Calculated properties

| Formula | Space group | Case | Functional | Remark | Result | lab value |
|---|---|---|---|---|---|---|
| Tl (0001)/single-layer antimonene contact | - | - | r2SCAN+rVV10 | - | vacuum level (VL) shift due to the added sheet 0.484 eV | - |
| In<sub>2</sub>Ir<sub>2</sub>O<sub>7</sub> | Fd-3m | Ir-193 Moessbauer spectrometry | DFT (r2SCAN) | - | quadrupole splitting (QS) at the Ir site -1.29 mm/s; principal EFG component V<sub>zz</sub> at the Ir site -8.37 ×10²¹ V/m²; η<sub>Q</sub>(Ir) 0.00 | - |
| magnesium orthosilicate | P-3m1 | O vacancy, 6i site at (0.19, 0.81, 0.22) | r2SCAN with HSE06 band edges | further charges may be stable | (2+/0) defect level above the top of the valence band 3.46 eV; (2+/0) defect level below the bottom of the conduction band 3.21 eV | - |
| LiLa<sub>2</sub>FeO<sub>6</sub> | R-3 | - | r2SCAN+SOC | - | μ<sub>orb</sub> of Fe (spins ∥ [0.58 −0.35 1]) 0.005 μB; μ<sub>orb</sub> of Fe (spins ∥ [−0.79 1 0.21]) 0.007 μB | - |
| cubic Cu<sub>3</sub>TaSe<sub>4</sub> (100) with an orthorhombic SiSe<sub>2</sub> (110) overlayer | - | - | r2SCAN+rVV10 | - | work of separation 0.20 J m-2; interface dipole barrier -1.41 eV | - |
| PbTi<sub>3</sub>O<sub>7</sub> | P2<sub>1</sub>/m | H interstitial | DD-RSH-CAM | - | (+/0) defect level below the bottom of the conduction band 0.59 eV; (0/-) defect level below the bottom of the conduction band 0.48 eV | - |
| PdTcI<sub>6</sub> | C2/m | - | r2SCAN+SOC | - | μ<sub>orb</sub> of Tc (spins ∥ b) 0.170 μB; μ<sub>orb</sub> of Tc (spins ∥ [0.97 0 1]) 0.125 μB | - |
| BaLa<sub>2</sub>Rh | R3m | - | DFT (r2SCAN) | - | Rh 4d PDOS per atom integrated over occupied states 8.3; Rh 4d-band center vs. E<sub>F</sub> (occupied states) -2.82 eV | - |
| Sc<sub>2</sub>NiGe<sub>2</sub> | C2/m | - | DFT (r2SCAN) | - | stiffness constant D in the magnon dispersion E = Dq² 524 meV Å²; exchange constant A 1.5 pJ/m | - |
| CrGeON | P4/mmm | - | DFT (r2SCAN) | - | visible light transmittance of a 10 nm film 58 % | - |
| SrAu<sub>2</sub>Si<sub>2</sub> | I4/mmm | - | DFT (r2SCAN) | - | Au quadrupolar coupling magnitude 54.9 MHz; highest nuclear quadrupole resonance frequency of gold 27.5 MHz | - |
| Ba<sub>8</sub>SrIn<sub>4</sub>N | I4/m | - | DFT (r2SCAN) | - | principal EFG component V<sub>zz</sub> at the Sr site -4.82 ×10²¹ V/m²; η<sub>Q</sub>(Sr) 0.00; Sr quadrupolar coupling magnitude 35.6 MHz; highest nuclear quadrupole resonance frequency of strontium 5.93 MHz; principal EFG component V<sub>zz</sub> at the In site 2.97 ×10²¹ V/m²; η<sub>Q</sub>(In) 0.00 | - |
| Fe<sub>2</sub>AlB<sub>2</sub> | P4/mbm | - | DFT (r2SCAN) | - | chroma C* 5 | - |
| TeSe<sub>5</sub> | C2 | - | HSE06+SOC | - | ratio of electrical conductivity to relaxation time at 600 K without doping 3.5e-05 ×10¹⁸ per Ω m s | - |
| scheelite lutetium niobate | I4<sub>1</sub>/a | Lu vacancy | hybrid DFT (HSE06) | further charges may be stable | (3+/2+) defect level above the top of the valence band 0.39 eV; (2+/+) defect level above the top of the valence band 1.11 eV | - |
| wurtzite-stannite copper cadmium germanium selenide | - | - | GW (G₀W₀@HSE06) | - | calculated direct gap E<sub>g</sub>^dir 1.24 eV; calculated E<sub>g</sub> (with SOC) 1.21 eV; calculated direct gap E<sub>g</sub>,dir with spin-orbit coupling included 1.21 eV | band gap 1.2 eV (wurtz-stannite, 300 K, direct), band gap 1.2 eV (orthorhombic) |
| Y<sub>6</sub>RuSb<sub>2</sub> | P-62m | Sb-121 Moessbauer spectrometry | r2SCAN+rVV10 | - | Mössbauer quadrupole coupling of antimony 1.12 mm/s; principal EFG component V<sub>zz</sub> at the Sb site -2.56 ×10²¹ V/m²; η<sub>Q</sub>(Sb) 0.24 | - |
| Ca<sub>2</sub>IrC<sub>2</sub> | P-3m1 | Ir-193 Moessbauer spectrometry | DFT (r2SCAN) | - | quadrupole splitting (QS) at the Ir site -10.32 mm/s; principal EFG component V<sub>zz</sub> at the Ir site -66.9 ×10²¹ V/m²; η<sub>Q</sub>(Ir) 0.00 | - |
| W<sub>2</sub>MoS<sub>6</sub> | P3m1 | - | HSE06+SOC | - | relaxation-time-normalized electrical conductivity of the undoped crystal parallel to the a axis at 600 K 1.4e-05 ×10¹⁸ per Ω m s; undoped electrical conductivity over relaxation time along the c axis at 600 K 1.3e-06 ×10¹⁸ per Ω m s; undoped electrical conductivity over relaxation time along the c axis at 900 K 0.00018 ×10¹⁸ per Ω m s | - |
| NiRh<sub>4</sub>Pt<sub>4</sub> | I4/mmm | - | r2SCAN+SOC | - | orbital moment μ<sub>L</sub> of Ni for spins parallel to the c axis 0.027 μB; orbital moment μ<sub>L</sub> of Rh for spins parallel to the c axis 0.041 μB; orbital moment μ<sub>L</sub> of Pt for spins parallel to the c axis 0.070 μB; Ni orbital magnetic moment (spin quantization axis along a) 0.027 μB; Rh orbital magnetic moment (spin quantization axis along a) 0.037 μB; Pt orbital magnetic moment (spin quantization axis along a) 0.079 μB | - |
| La<sub>2</sub>IrPdAu | P4/nmm | Ir-193 Moessbauer spectrometry | DFT (r2SCAN) | - | quadrupole splitting (QS) at the Ir site 1.70 mm/s; principal EFG component V<sub>zz</sub> at the Ir site 11.0 ×10²¹ V/m²; η<sub>Q</sub>(Ir) 0.00 | - |
| cubic MnSe (100) with a cubic Cu<sub>3</sub>VS<sub>4</sub> (100) overlayer | - | - | r2SCAN+rVV10 | - | work of separation 0.79 J m-2; interface dipole barrier 0.53 eV | - |
| junction between In<sub>0.25</sub>Al<sub>0.75</sub>N and GaN, coherently strained to (0001)-oriented GaN | - | - | HSE06+SOC | this method failed a lab check: barrier for holes | E<sub>v</sub>(first layer) - E<sub>v</sub>(second layer) -0.307 eV | - |
| Ca<sub>3</sub>W<sub>2</sub>N<sub>6</sub> | I4/mmm | holes | HSE06+SOC | - | thermopower S with 1e+19 carriers/cm³ at 300 K -2 uV/K; thermopower S with 1e+20 carriers/cm³ at 300 K -2 uV/K; thermopower S with 1e+21 carriers/cm³ at 300 K 4 uV/K | - |